BeGeAsP in Cc / HSE06 with spin-orbit coupling where it matters, at 300 K / density-of-states mass of the holes in HSE06 0.39 mₑ
Ti<sub>3</sub>Nb<sub>2</sub>Ge<sub>3</sub>(11-22) surface in P6<sub>3</sub>/mcm / r2SCAN meta-GGA / surface energy 1.9 J/m2